r2SCAN on HSE06 geometries run on m-HfO₂, complex formed by substitutional La on the Hf site and substitutional Nb on the Hf site, charge +1, spin 1/2, about C1 symmetry, nucleus: O with 2 Hf at 2.04 to 2.09 Å, 1 O at 2.09 Å and 1 La at 2.35 Å, 2.09 Å from the atom with the most spin (remark: in a test radical the isotropic part was over 25% off the all-electron value) finished: ¹⁷O Fermi contact term = -77.5 MHz, axial component of the ¹⁷O hyperfine tensor, (A∥ − A_iso)/2 = -74.2 MHz
r²SCAN run on K atom occupying an Cu site in amorphous Cu₅₀Zr₅₀, mean over sites (remark: a learned potential made the glass) finished: net atomic charge of K from Bader analysis = 0.48 e, K Bader volume = 15.6 Å^3, μ(K) = 0 Bohr magnetons, NN distance around K = 2.80 Å
LAK on r2SCAN geometries run on ZnSe (F-43m) with 6.25% of the Zn atoms replaced by Al (1.4×10²¹ cm⁻³), periodic array of neutral dopants, at the undoped r2SCAN lattice, no spin-orbit coupling (remark: the same calculation in HSE06 missed its lab check) finished: theoretical doped-minus-undoped band gap difference using the host-like band edges = 0.023 eV
HSE run on α-Al₂O₃, complex formed by substitutional Ca on the Al site and substitutional Ge on the Al site, charge +2, spin 1, about C1 symmetry, nucleus: O with 3 Al at 1.86 to 1.94 Å, 1 O at 2.13 Å and 1 Ca at 2.15 Å, 5.82 Å from the atom with the most spin finished: ¹⁷O Fermi contact term = -33.9 MHz, axial component of the ¹⁷O hyperfine tensor, (A∥ − A_iso)/2 = -36.4 MHz, ¹⁷O CQ = -6.86 MHz, EFG asymmetry parameter η = 0.28, atomic spin population (Voronoi partitioning) = 0.436 electrons, local s-channel spin population (PAW-sphere projection) = 0.011 electrons
r2SCAN with a full core hole run on a-InGaZnO (In:Ga:Zn = 3:2:1), O atom (of those within 4 Å) whose 1s level changes most at an O vacancy (charge +2) (remark: such values missed their lab check; a learned potential made the glass; some sites aren't minima in HSE06; some sites include a lasting rearrangement of the glass) finished: O K-edge absorption centroid shift relative to the same atom without the defect, averaged over 36 sites = -0.07 eV, shift in the centre of gravity of the O K-edge absorption with respect to the same atom in the absence of the defect, minimum across 36 sites = -0.53 eV, change in centroid energy of an atom's O K-edge absorption on introducing the defect, highest of 36 sites = 0.42 eV, O K-edge XAS centroid shift std. dev. (1σ, 36 sites) = 0.21 eV, O K-edge absorption centroid shift relative to the same atom without the defect, averaged over the 4 sites coordinated by 2 In and 1 Ga = -0.01 eV, shift of the O K-edge absorption centroid relative to the same atom without the defect, mean over the 5 sites bonded to 2 In, 1 Ga and 1 Zn = -0.09 eV
r²SCAN run on a-InGaZnO (In:Ga:Zn = 2:3:1), In atom (bonded to 6 O; to 5 O without the defect; 3.71 Å from the defect) at interstitial H (charge -1; as a hydroxyl; nearest metals Ga at 2.1 Å, Ga at 2.3 Å, In at 2.4 Å, Zn at 2.7 Å and Zn at 3.2 Å) (remark: not checked against measurements; a learned potential made the glass; the structure isn't a minimum in HSE06; metals trap two of the electrons, and in HSE06 such forms are almost never as stable as charge +1; without the cell's charged background, about 0.2 eV higher per unit of positive charge; with the core hole its sign may differ) finished: initial-state indium 1s core-electron binding energy minus its mean value in the film without defects = -0.10 eV, initial-state In 1s core-level binding energy shift relative to the same atom in the defect-free structure = -0.01 eV
r²SCAN run on CuAu-I ordered As₂GaIn (P4̄m2, #115), complex formed by substitutional S on the As site and an As vacancy, In and Ga in alternate (001) planes (the real alloy is mostly random), charge 0, atom: As with 2 Ga at 2.43 to 2.47 Å and 2 In at 2.62 to 2.63 Å, 4.1 Å from the defect finished: As Bader charge q (ground state) = -0.70 e, change in As Bader charge relative to the perfect crystal = -0.01 e
r2SCAN on HSE06 geometries run on HfO₄Si (I4₁/amd, #141), complex formed by substitutional P on the Si site and substitutional Ti on the Hf site, charge -3, spin 1, about C1 symmetry, nucleus: Si with 4 O at 1.65 to 1.74 Å and 1 P at 2.33 Å, 3.53 Å from the atom with the most spin (remark: the isotropic part lacks core polarization) finished: A_iso(²⁹Si) = -6.76 MHz, ²⁹Si dipolar hyperfine coupling T (A∥ = a_iso + 2T) = -0.32 MHz
HISS run on near-interface V_Si-H defect at SiO₂ on the polar faces of 4H-SiC, 0.7 Å into the 4H-SiC from interface 1, the Si face, (0001), of 4H-SiC against SiO2 (remark: one site in one model; the defect moves or rebonds away from this site; includes a wider rearrangement of the stack; a broken-symmetry spin state; not checked against measurements) finished: hydrogen binding energy (positive when bound, relative to the free atom) for a charge-conserving reaction at q = +1 = 2.01 eV
ωB97M-V/SMD//B3LYP-D4 run on the aqueous oxidation of the Si-Ge bond of SiF3-Ge(SiH3)3 (a cluster model of SiGe) by HO2⁻, 3 further explicit waters, etchant at 1 mol/L, multistep oxidation (remark: this method missed its lab check; ωB97M-V's barriers for Ge and SiGe are far above those from measured etch rates) finished: gas-phase electronic component of the free-energy barrier at 25 °C = 21.0 kJ mol⁻¹, continuum solvation contribution to ΔG‡ at 25 °C = 27.6 kJ mol⁻¹, zero-point energy contribution to the Gibbs free energy of activation at 25 °C = -6.7 kJ mol⁻¹, thermal enthalpy contribution to the Gibbs free energy of activation at 25 °C = 0.7 kJ mol⁻¹, contribution of the entropy of activation to ΔG‡ at 25 °C (−TΔS‡) = -2.9 kJ mol⁻¹
HSE06 on r2SCAN geometries run on low-density non-crystalline InGaZnO₄ (mass density 4.75 g/cm³), O atom (bonded to 2 Ga and 1 Zn; 3.59 Å from the defect) at interstitial H (charge -1; as a hydroxyl; nearest metals Zn at 2.6 Å, Zn at 2.7 Å, In at 3.0 Å, Ga at 3.5 Å and In at 3.8 Å) (remark: such values missed their lab check; a learned potential made the glass; the structure isn't a minimum in HSE06; metals trap two of the electrons, and in HSE06 such forms are almost never as stable as charge +1; includes a lasting rearrangement of the glass) finished: NQCC C_Q for ¹⁷O = 5.87 MHz
r2SCAN with HSE06 band edges run on MgSe₄Zn₃ (P4̄3m, #215), substitutional C on the Se site, an ordered alloy finished: zero-phonon transition energy for hole capture by the q = -2 defect = 1.95 eV, lattice relaxation energy for hole capture by the -2 charge state = 0.44 eV, average phonon energy for hole capture in charge state -2 = 39 meV, Huang–Rhys factor S (lower bound, hole capture, q = -2) = 11.2, classical hole capture barrier (q = -2) = 1.32 eV, photoluminescence linewidth at 300 K for recombination of a valence-band hole with the defect in charge state -2 = 0.38 eV
harmonic transition-state theory on r2SCAN+rVV10//rev-vdW-DF2 run on reaction Hf(N(CH3)2)3(Cp)* → Hf(N(CH3)2)2(Cp)* + N(CH3)2* on Hf/N-terminated HfN(100) (remark: the same calculation in rev-vdW-DF2 missed its lab check on barriers; only an estimate, as no saddle converged) finished: lg(k_fwd/s⁻¹) at 200 °C = 12.4, lg(k_fwd/s⁻¹) at 300 °C = 12.4, lg(k_fwd/s⁻¹) at 400 °C = 12.3, lg(k_rev/s⁻¹) at 300 °C, site-normalised, unit coverages = 0.8, log10 of the reaction probability per gas-surface collision at 300 °C = 0.0
GGA-PBEsol run on Gd/Ta co-substituted anatase TiO₂ with 1 Gd and 1 Ta on the Ti sublattice per 16 f.u., lowest arrangement found, stress-free, space group P1, the ideal anatase cell's axes a ≤ b, single domain at 0 K and fixed strain (remark: the same calculation in r2SCAN+rVV10 missed its lab check; the cell is polar, so this may be a frozen ferroelectric's response) finished: average static dielectric constant = 49.5, zero-frequency relative permittivity along a = 55.6, b-axis static k value = 60.6, zero-frequency relative permittivity for E ∥ c = 32.3
RPBE//rev-vdW-DF2 run on reaction CHCCCHCCHO* + O* → CHCCCHCCO* + OH* on the Ir(100) surface (remark: not checked against measurements) finished: ΔrE for separately adsorbed species = -0.40 eV
rev-vdW-DF2 run on Ru on Se's site in free-standing monolayer 2H-MoSe2 (remark: not checked against measurements) finished: formation energy of the neutral defect with hcp Ru and solid Se as references = 4.73 eV
r2SCAN+rVV10 run on hydroxylated hexagonal La2O3(0001), with 10.0 OH per nm², reaction O-H* + O-La(C5H5)2* → (O)2La(C5H5)* + CpH (later ligand exchange; following O-H* + LaCp3 → O-La(C5H5)2* + CpH; the grafted La is bonded to one O and two OH of the surface), 1.20 nm² cell finished: transition-state Bader charge of the reacting O atom = -1.33 e, transition-state Bader charge of the reacting H atom = 0.29 e, transition-state Bader charge of the reacting La atom = 2.05 e
r2SCAN on HSE06 geometries run on hexagonal GaN, complex formed by substitutional Mn on the Ga site and substitutional O on the N site, charge +1, spin 2, about Cs symmetry, nucleus: Ga with 4 N at 1.94 to 1.98 Å, 3.24 Å from the atom with the most spin finished: CQ(⁶⁹Ga) = 8.41 MHz, atomic spin population (Voronoi partitioning) = 0.009 electrons
HSE06-D3(BJ)//r2SCAN+rVV10 with a ωB97M-V cluster correction run on H-terminated Ge(110) (one H per surface Ge atom), etch step (*Ge)(*GeH)2GeH + HCl(g) → (*GeH)2GeHCl + *GeH (HCl breaking the Ge-Ge back bond), 1.36 nm² cell (remark: not checked against measurements) finished: reactant adsorption energy (negative if bound) = -0.13 eV, reaction energy ΔEr (product relative to isolated reactants) = -0.05 eV
HISS run on zinc-blende SiGe (F-43m), B on Si's site next to a vacancy of Si, an ordered alloy, net spin 1 μB at charge 0 and 2 μB at charge -1 (remark: the spin is unsure; such values missed their lab check) finished: vertical optical emission energy, conduction band to defect, charge 0 before capture = 0.68 eV, vertical defect-to-conduction-band transition energy, initial charge -1 = 0.93 eV, vertical PL energy, valence band hole captured by the defect at q = -1 = 0.42 eV, vertical optical ionization energy, hole to the valence band, initial charge state 0 = 0.67 eV
ωB97X-D3(BJ) run on gaseous Hf(N(CH3)2)3(NH2) finished: molecular dipole moment = 0.42 D
r²SCAN run on monoclinic O₂Zr (P2₁/c, #14), complex formed by substitutional Ge on the Zr site and substitutional Ta on the Zr site, charge -1 finished: avg. Bader charge (2 Zr sites, 4.6 Å from defect center) = 2.66 e, avg. Bader charge (2 Zr sites, 5.2 Å from defect center) = 2.66 e, Q_O (Bader, single atom at r = 5.6 Å from the defect centre) = -1.36 e
harmonic transition-state theory on r2SCAN+rVV10//rev-vdW-DF2 run on the reaction Al(Me-amd)I2* → AlI2* + Me-amd* on Al-terminated Ni2Al3(10-11), Me-amd: N,N'-dimethylacetamidinate (remark: the same calculation in rev-vdW-DF2 missed its lab check on barriers; only an estimate, as no saddle converged) finished: lg(k_rev/s⁻¹) at 300 °C, site-normalised, unit coverages = -0.8, log10 of the reaction probability per gas-surface collision at 300 °C = 0.0
r2SCAN+rVV10 run on glassy GeO₂, one H2 molecule, at one cell's bottleneck, in a ring of 9 Ge and 9 O atoms, centred 2.29 Å from the nearest atom of the undisturbed glass, closest contact H to O 2.42 Å, at the transition state (remark: a learned potential made the glass; the top is approximate, as no saddle converged) finished: net AIM charge on the molecule = 0.00 e, bond distance within the molecule = 0.741 Å, max. atomic displ. (host atoms) = 0.28 Å, glass strain energy = 0.09 eV
harmonic transition-state theory on rev-vdW-DF2 run on the reaction MoF5* + H* → MoF4* + HF* on Mo(110) precovered with 10.7 H per nm², 1.12 nm² cell (remark: this method missed its lab check on clean surfaces' barriers; an adsorbed state may be short-lived; only an estimate, as no saddle converged; may be too fast, as any rise to the separated fragments isn't counted) finished: base-10 logarithm of the per-site forward rate constant in s⁻¹ at 200 °C and unit coverages = -3.7, base-10 logarithm of the per-site forward rate constant in s⁻¹ at 300 °C and unit coverages = -0.5, base-10 logarithm of the per-site forward rate constant in s⁻¹ at 400 °C and unit coverages = 1.7
rev-vdW-DF2 run on CH₂OH on F-precovered Rh(111) (11.9 F/nm²), 1.01 nm² cell (remark: includes a transfer of charge that depends on the cell, and is probably overstated) finished: total net Bader charge summed over the adsorbate atoms = 0.77 e, work function change upon adsorption, ΔΦ = -1.26 eV, highest harmonic vibrational frequency of the adsorbate = 3150 cm^-1
r2SCAN+rVV10//rev-vdW-DF2 run on Co(Me-amd)2 adsorbed on Si-terminated CoSi2(111) precovered with 6.1 I per nm², 1.49 nm² cell, Me-amd: N,N'-dimethylacetamidinate (remark: the same calculation in rev-vdW-DF2 missed its lab check on clean surfaces; an adsorbed state may be short-lived; the search may have missed a lower arrangement of the layer; may be bound too weakly, as this method favours another spin; it binds differently on the clean surface) finished: adsorption energy relative to that on the clean surface (positive = destabilized) = 2.91 eV
RPBE on r2SCAN geometries run on single interstitial V atom in a-Cu₅₀Zr₅₀, relaxed from the largest voids, mean over sites (remark: the same calculation in r2SCAN missed its lab check; a learned potential made the glass; single hops understate the barrier to diffusion) finished: smallest single-jump activation barrier = 0.63 eV
LAK with a full core hole on r2SCAN geometries run on amorphous Ga-Zn-O with Ga:Zn = 1:5, O atom (neighbours Zn at 1.91 Å (which has 4 O), Zn at 1.99 Å (4 O), Zn at 2.02 Å (5 O), Zn at 2.03 Å (4 O); 3.3 Å from the defect) at an O vacancy (charge 0; the missing O was bonded to 2 Ga and 1 Zn; nearest metals Ga at 1.3 Å, Ga at 1.5 Å, Zn at 2.6 Å, Zn at 3.1 Å and Zn at 3.1 Å), 1 eV broadening, energy scale calibrated to ZnO's measured peak (remark: not checked against measurements; a learned potential made the glass) finished: O K-edge XANES peak height (absolute cross section, peak 1 of 2) = 1.18 Mb, O K-edge XANES peak height (absolute cross section, 2nd of 2 peaks) = 0.45 Mb
r2SCAN + T-matrix and Boltzmann transport run on c-BP, interstitial C atom, neutral, 1e20 defects/cm³ (remark: this method missed its lab check) finished: mean inverse phonon lifetime at 1.5 THz from defect-induced force-constant changes alone = 0.43 ns⁻¹, mean inverse phonon lifetime at 2 THz from defect-induced force-constant changes alone = 1.5 ns⁻¹, mean inverse phonon lifetime at 3 THz from defect-induced force-constant changes alone = 12 ns⁻¹, mean inverse phonon lifetime at 4 THz from defect-induced force-constant changes alone = 78 ns⁻¹, mean inverse phonon lifetime at 6 THz from defect-induced force-constant changes alone = 180 ns⁻¹, mean inverse phonon lifetime at 8 THz from defect-induced force-constant changes alone = 110 ns⁻¹
r²SCAN run on Cl substituting for Co at the coincidence interface of Si-terminated CoSi2(111) with N-terminated wurtzite AlN(000-1), substituting for Co 1.1 Å from the interface plane, one solute atom per 1.10 nm², matched at 9:13 surface cells, rotated by 13.9°, AlN strained by 0.7% and 0.7% (remark: not checked against measurements; an idealized interface, with no sites tried inside the AlN; may depend strongly on the coverage) finished: bulk-to-segregation-site energy difference for the solute, substitutional in bulk CoSi₂ as reference (negative = exothermic segregation) = -0.93 eV
DFT-LDA run on perovskite BaZrO₃ with 1 Ga and 1 Nb both substituting for Zr per 8 formula units, lowest arrangement found, stress-free, space group C2/m, pseudocubic axes a ≤ b ≤ c (remark: the same calculation in r2SCAN+rVV10 missed its lab check) finished: soft phonon frequency for polarization along a = 113 cm^-1, wavenumber of the soft transverse optical phonon polarised along b = 113 cm^-1, polar soft-mode frequency ωSM along c = 68 cm^-1, soft-mode fraction of the ionic dielectric constant along a = 0.21, relative contribution of the soft mode to the lattice dielectric constant along b = 0.21, fractional soft-mode contribution to ε_ion along c = 0.30